Computed values

PBE+D3(BJ) predicts that a 2D slab of I1 In2 Sb1 in P63mc (thickness of 3 layers) (remark: doubtful) has an electron affinity χ of 3.91 eV.
DFT (LDA) predicts that Bi_Se in zinc-blende HgSe (1-in-16 replacement) (remark: doubtful: it includes the strain energy of another functional's geometry) has a substitution energy of 1.39 eV.
DFT (LDA) predicts that NbS2 in R-3m has an electronic density of states near the Fermi level (within about 0.2 eV) of 0.565 states/eV per atom and a mean magnitude of the group velocity on the Fermi surface of 4.579 10⁵ m/s.
DFT (r2SCAN) predicts that Co1 Fe1 Mn1 in I4mm has a magnetization M of 2.36 μB/atom.
optB88-vdW gives a 2D slab of Hf1 S2 Se4 Te2 Zr3 (remark: doubtful: it includes the strain energy of another functional's geometry) a formation energy from the elements of -1.28 eV per atom.
DFT (PBEsol) predicts that a (010) slab of As1 Cd1 in Pbca (11.7 Å slab) has a valence band maximum below the vacuum level of 4.63 eV.
PET-OMat-S (machine-learned potential) predicts that YP2 in Pnma has a formation energy from the elements of -0.96 eV per atom.
DFT (PBEsol) gives the (100) surface of gamma-Nb4N3 in I4/mmm (10.9 Å film) a mean distance to the closest neighbouring atom of 2.113 Å, an extent of the slab's atomic coordinates along the surface normal of 9.034 Å and a shortest interatomic distance of 2.036 Å.